Calculated properties

| Crystal | Symmetry | Functional | Lowest Γ-point phonon frequency excluding acoustic modes (imaginary reported as negative) [cm^-1] |
|---|---|---|---|
| AgGeSb | F-43m | PET-OMAD-S (machine-learned potential) | 59.15 |
| ZnNi2Sb | Fm-3m | HSE06 | 116.6 |